DFT results

r2SCAN+U run on Sr6Fe4O13 (Cmmm) finished: V/N = 13 Å³/atom
r2SCAN with spin-orbit coupling run on MgZn2Te3 (I-4m2) finished: spin-orbit split-off energy ΔSO (r2SCAN) = 0.849 eV, r2SCAN spin splitting at the valence band maximum = 0.000 meV, r2SCAN k-linear spin-splitting coefficient at the VBM = 0.02 eV Å, relative weight of the Rashba component in the r2SCAN valence-band-edge spin texture = 0.00 %, conduction-band-edge spin splitting calculated with r²SCAN = 0.000 meV